DFT results

Sr3ZnO4 (I-42m) was studied in r²SCAN, where its harmonic average of the effective mass of holes over crystal directions equals 3.772 m0. Within r²SCAN, Rb2SeCl4I2 (I4/m) (remark: doubtful) is found to have a harmonic average of the effective mass of holes over crystal directions of 1.781 m0.